{"compound": "rearranged amorphous InGaZnO₄ with OH, then modified by adding 0.9 HCl per nm²", "system": "recoil ejection of Cl from the surface, 4.817 eV primary knock-on atom Cl in the topmost position, 1 Cl–In bond to the slab, directed along the normal toward vacuum, 1.16 nm² cell, 0 K, one simulation", "method": "r²SCAN molecular dynamics", "remark": "a learned potential made the glass", "force pulling the Cl back (at 10.3 fs) [eV/Å]": 1.59, "force pulling the Cl back (at 22.3 fs) [eV/Å]": 1.59, "force pulling the Cl back (at 34.3 fs) [eV/Å]": 1.29, "force pulling the Cl back (at 47.8 fs) [eV/Å]": 0.98, "force pulling the Cl back (at 62.8 fs) [eV/Å]": 0.70}
{"compound": "initially bare cubic TaN(100), then modified (added Cl: 7.8 per nm²)", "system": "recoil ejection of Cl from the surface, kick along the outward normal to the Cl atom, which has 1 Cl-Ta bond to the surface and is outermost, 0.77 nm² cell at 0 K, one trajectory after a recoil of 4.227 eV", "method": "r²SCAN molecular dynamics", "force pulling the Cl back (at 13.02 fs) [eV/Å]": 2.59, "force pulling the Cl back (at 24.98 fs) [eV/Å]": 2.02, "force pulling the Cl back (at 41.73 fs) [eV/Å]": 1.24, "force pulling the Cl back (at 64.18 fs) [eV/Å]": 0.53, "force pulling the Cl back (at 89.45 fs) [eV/Å]": 0.19}